First-principles data

A neutral vacant In site (Va_{In}) in spinel cadmium indate (28-atom cell) was studied in DFT (PBE), where its mean outward displacement of first-shell atoms from the defect site equals 0.248 angstrom and its maximum displacement of a host atom from its unrelaxed position equals 0.269 angstrom.

A neutral vacant Mo site (Va_{Mo}) in GaMoAs (Fmm2) (under +0.8% of biaxial strain in the (110) plane, 27-atom cell) was studied in DFT (PBEsol), where its mean outward displacement of first-shell atoms from the defect site equals -0.010 angstrom and its maximum displacement of a host atom from its unrelaxed position equals 0.101 angstrom.

Within DFT-LDA, a neutral Pt antisite on the Si site (Pt_{Si}) in PtMg2Si (P63/mmc) (32-atom cell) is found to have a mean outward displacement of first-shell atoms from the defect site of 0.206 angstrom and a maximum displacement of a host atom from its unrelaxed position of 0.206 angstrom.

Within DFT (PBE), a neutral vacant Ta site (Va_{Ta}) in NbTa2K3O9 (P-3m1) (30-atom cell) is found to have a mean outward displacement of first-shell atoms from the defect site of 0.194 angstrom and a maximum displacement of a host atom from its unrelaxed position of 0.348 angstrom.

A neutral Co vacancy (next to 8 Co and 4 Pt) in FeCo6Pt (P4/mmm) (32-atom cell) was studied in DFT (PBEsol), where its mean outward displacement of first-shell atoms from the defect site equals -0.010 angstrom and its maximum displacement of a host atom from its unrelaxed position equals 0.085 angstrom.

A neutral Ni antisite on the Pd site (Ni_{Pd}) in NiPdGe (P4/nmm) (24-atom cell) was studied in DFT (PBEsol), where its mean outward displacement of first-shell atoms from the defect site equals -0.022 angstrom and its maximum displacement of a host atom from its unrelaxed position equals 0.078 angstrom.

Within DFT (PBE), a neutral N vacancy (site 5 of 8) in GeSi2N4 (Pm) (28-atom cell) is found to have a mean outward displacement of first-shell atoms from the defect site of -0.057 angstrom and a maximum displacement of a host atom from its unrelaxed position of 0.124 angstrom.

A neutral vacant Ta site (Va_{Ta}) (site 1 of 5) in tantalum carbide (P3m1) (30-atom cell) was studied in DFT (PBE), where its mean outward displacement of first-shell atoms from the defect site equals 0.206 angstrom and its maximum displacement of a host atom from its unrelaxed position equals 0.328 angstrom.

Within DFT-LDA, a neutral vacant As site (Va_{As}) in Fe2KAs2 (I4/mmm) (25-atom cell) is found to have a mean outward displacement of first-shell atoms from the defect site of -0.160 angstrom and a maximum displacement of a host atom from its unrelaxed position of 0.184 angstrom.

A neutral Sb antisite on the As site (Sb_{As}) (site 2 of 2) in ordered AlAs0.5Sb0.5 (C222) (24-atom cell) was studied in DFT (PBEsol), where its mean outward displacement of first-shell atoms from the defect site equals 0.136 angstrom and its maximum displacement of a host atom from its unrelaxed position equals 0.141 angstrom.

Within DFT (PBE), a neutral Se vacancy in La2SSe2 (P-6m2) (35-atom cell) is found to have a mean outward displacement of first-shell atoms from the defect site of 0.218 angstrom and a maximum displacement of a host atom from its unrelaxed position of 1.247 angstrom.

A neutral Al-on-Mo antisite (site 1 of 2) in Mo3Fe3Al2C2 (P-4m2) (30-atom cell) was studied in DFT (PBE), where its mean outward displacement of first-shell atoms from the defect site equals -0.051 angstrom and its maximum displacement of a host atom from its unrelaxed position equals 0.091 angstrom.

A neutral vacant Ag site (Va_{Ag}) in Ag2Sr (Imma) (24-atom cell) was studied in DFT (PBE), where its mean outward displacement of first-shell atoms from the defect site equals 0.002 angstrom and its maximum displacement of a host atom from its unrelaxed position equals 0.120 angstrom.

Within DFT (PBE), a neutral vacant F site (Va_{F}) in Y2H6P3F3 (P321) (42-atom cell) is found to have a mean outward displacement of first-shell atoms from the defect site of 0.071 angstrom and a maximum displacement of a host atom from its unrelaxed position of 0.277 angstrom.

A neutral vacant As site (Va_{As}) (next to 3 Al and 1 Ga) in AlGa5N4As2 (P3m1) (36-atom cell) was studied in r2SCAN meta-GGA, where its mean outward displacement of first-shell atoms from the defect site equals -0.372 angstrom and its maximum displacement of a host atom from its unrelaxed position equals 0.478 angstrom.

Within DFT (PBEsol), a neutral vacant Cl site (Va_{Cl}) in NaCl-type silver chloride (32-atom cell) is found to have a mean outward displacement of first-shell atoms from the defect site of -0.725 angstrom and a maximum displacement of a host atom from its unrelaxed position of 0.725 angstrom.

Within DFT (PBE), a neutral vacant O site (Va_{O}) (6-fold site) in 6H-perovskite Ru2Ba3LiO9 (30-atom cell) (remark: not the ground state) is found to have a mean outward displacement of first-shell atoms from the defect site of 0.037 angstrom and a maximum displacement of a host atom from its unrelaxed position of 0.307 angstrom.

A neutral Hf vacancy (4-fold site) in Hf2SnSiO8 (I-4m2) (48-atom cell) was studied in DFT (PBE), where its mean outward displacement of first-shell atoms from the defect site equals -0.126 angstrom and its maximum displacement of a host atom from its unrelaxed position equals 0.384 angstrom.

A neutral Ge-on-Si antisite (site 1 of 3) in Ge3Si (P3m1) (36-atom cell) was studied in DFT (PBE), where its mean outward displacement of first-shell atoms from the defect site equals 0.046 angstrom and its maximum displacement of a host atom from its unrelaxed position equals 0.049 angstrom.

A neutral vacant B site (Va_{B}) (site 5 of 5) in AlB5N6 (Cm) (36-atom cell) was studied in rVV10, where its mean outward displacement of first-shell atoms from the defect site equals 0.138 angstrom and its maximum displacement of a host atom from its unrelaxed position equals 0.234 angstrom.

A neutral Na vacancy in NaCdSb (Pnma) (24-atom cell) was studied in r2SCAN meta-GGA, where its mean outward displacement of first-shell atoms from the defect site equals -0.032 angstrom and its maximum displacement of a host atom from its unrelaxed position equals 0.104 angstrom.

A neutral vacant Ga site (Va_{Ga}) in AlGaBAs3 (P3m1) (24-atom cell) was studied in r2SCAN meta-GGA, where its mean outward displacement of first-shell atoms from the defect site equals -0.181 angstrom and its maximum displacement of a host atom from its unrelaxed position equals 0.255 angstrom.

Within PBE+D3(BJ), a neutral Ti antisite on the Sn site (Ti_{Sn}) in Sn2TiSe6 (R-3) (36-atom cell) is found to have a mean outward displacement of first-shell atoms from the defect site of -0.150 angstrom and a maximum displacement of a host atom from its unrelaxed position of 0.214 angstrom.

A neutral vacant O site (Va_{O}) (next to 2 Sc) in TaPb2ScO6 (Amm2) (30-atom cell) was studied in DFT (PBEsol), where its mean outward displacement of first-shell atoms from the defect site equals 0.086 angstrom and its maximum displacement of a host atom from its unrelaxed position equals 0.165 angstrom.